First-principles data

According to GW (G₀W₀@r²SCAN), Ga<sub>2</sub>AlPS<sub>3</sub> (space group Cm) has a calculated smallest direct gap of 2.672 eV.

At the HSE03 level, carbon disulfide (CS<sub>2</sub>) (space group P4<sub>2</sub>/mnm) shows a calculated smallest direct gap of 3.833 eV.

At the HSE06@PBE level, InGa<sub>7</sub>Se<sub>7</sub>S (space group P3m1) (under 1.5 GPa) shows a calculated smallest direct gap of 1.608 eV.

At the LDA level, B<sub>6</sub>P<sub>5</sub>As (space group Cm) shows a calculated smallest direct gap of 1.279 eV.